Simulation summary

crystal & symmetry & system & observed & method & density of states within about 0.2 eV of the Fermi level [states/eV per atom] & spin polarisation near the Fermi level [%] & largest spin moment on one atom [μB] \\
\hline
tetragonal iron digermanide & I4/mcm, #140 & (110) in-plane biaxial strain of +0.8% & unstrained FeGe2 (I4/mcm): ordered moment = 1 μB (for Fe, 4.2 K, approximate) & LDA & 0.558 & -22.36 & 1.214 \\